Simulation summary

crystal, theory, "d_min(C–Ru), adsorbate C to surface Ru [Å]", "d_min(N–Ru), adsorbate N to surface Ru [Å]", maximum C–N bond distance in the adsorbate [Å], d_C–C of the adsorbed species [Å]
CH3NC(CH3)NCH adsorbed on the Ru(10-15) surface, rev-vdW-DF2, 2.09, 2.08, 1.47, 1.50